{"formula": "BaRh₂Si₂", "sg": "P2₁/c, No. 14", "xc": "BEEF-vdW", "DOS near EF (about ±0.4 eV) [states/eV per atom]": 0.340}
{"formula": "LaIrSiN", "sg": "P4/nmm, No. 129", "case": "substitutional gallium on the silicon site (Ga_Si), 1 in 8", "xc": "AM05", "DOS near EF (about ±0.4 eV) [states/eV per atom]": 0.341}
{"formula": "La₄AsTe₃", "sg": "R3̄m, No. 166", "case": "neutral vacant tellurium site (Va_Te) (site 1 of 2), 32-atom cell", "xc": "r2SCAN+SOC", "DOS near EF (about ±0.4 eV) [states/eV per atom]": 0.602}
{"formula": "V₅RuSi₂", "sg": "P4̄m2, No. 115", "case": "substitutional aluminum on the silicon site (Al_Si), 1 in 8", "xc": "HSE06", "DOS near EF (about ±0.4 eV) [states/eV per atom]": 0.362}
{"formula": "Ti2CrIr", "sg": "P4/mmm", "xc": "HSE12s", "DOS near EF (about ±0.4 eV) [states/eV per atom]": 0.566}
{"formula": "Ca₂ScAg₃", "sg": "P4/mmm, No. 123", "case": "substitutional cadmium on the silver site (Cd_Ag) (14-fold site), 1 in 12", "xc": "r2SCAN", "DOS near EF (about ±0.4 eV) [states/eV per atom]": 0.700}
{"formula": "TiNbNi₂Si₄", "sg": "P4mm, No. 99", "case": "substitutional gallium on the silicon site (Ga_Si) (site 2 of 3), 1 in 16", "xc": "HSE06", "DOS near EF (about ±0.4 eV) [states/eV per atom]": 0.471}
{"formula": "Y3NpSb4", "sg": "Pm-3m", "xc": "PBEsol", "remark": "doubtful", "DOS near EF (about ±0.4 eV) [states/eV per atom]": 1.033, "ΔH_mix relative to NpSb (Fm3̄m) and YSb (Fm3̄m) [meV per atom]": 9.630}
{"formula": "ordered Hf₀.₅Ti₀.₅Ga₂Al₃", "sg": "I4̄2m, No. 121", "xc": "optPBE-vdW", "DOS near EF (about ±0.4 eV) [states/eV per atom]": 0.419}
{"formula": "Mg₂RhGa", "sg": "P6₃/mmc, No. 194", "case": "substitutional lead on the gallium site (Pb_Ga), 1 in 8", "xc": "HSE12", "DOS near EF (about ±0.4 eV) [states/eV per atom]": 0.428}
{"formula": "BaOsFeO6", "sg": "P312", "xc": "r2SCAN", "remark": "doubtful: the run may have ended in a false, metastable or unconverged electronic or spin state", "DOS near EF (about ±0.4 eV) [states/eV per atom]": 0.378, "spin polarisation near the Fermi level [%]": -68.97, "largest local magnetic moment (spin contribution) [μ_B]": 1.621}
{"formula": "MgSc₂In", "sg": "Fm3̄m, No. 225", "case": "neutral magnesium-on-scandium antisite (Mg_Sc), 32-atom cell", "xc": "optB86b-vdW", "DOS near EF (about ±0.4 eV) [states/eV per atom]": 0.788}
{"formula": "La₂Pd₃ZnGe₄", "sg": "C222, No. 21", "case": "substitutional copper on the germanium site (Cu_Ge) (site 2 of 3), 1 in 12", "xc": "r2SCAN", "DOS near EF (about ±0.4 eV) [states/eV per atom]": 0.400}
{"formula": "purple gold (AuAl₂)", "case": "substitutional cadmium on the gold site (Cd_Au), 1 in 8", "xc": "WC", "DOS near EF (about ±0.4 eV) [states/eV per atom]": 0.277}
{"formula": "Zr₂ScPt₃Zn₃", "sg": "Amm2, No. 38", "xc": "r2SCAN+D3(BJ)-ATM", "DOS near EF (about ±0.4 eV) [states/eV per atom]": 0.634, "ΔH_mix relative to ScPtZn (P6̄2m) and ZrPtZn (P6̄2m) [meV per atom]": 3.177}
{"formula": "Pd₅Sn", "sg": "Cmmm, No. 65", "xc": "HISS", "DOS near EF (about ±0.4 eV) [states/eV per atom]": 0.354}